formula, system, theory, remark, E(σ_max) for electron-impact ionization [eV]
gaseous InH2(NHMe), name: dihydrido(methylamido)indium, binary-encounter-Bethe (BEB) theory on G0W0 levels//ωB97X-D3(BJ), not checked against measurements, 74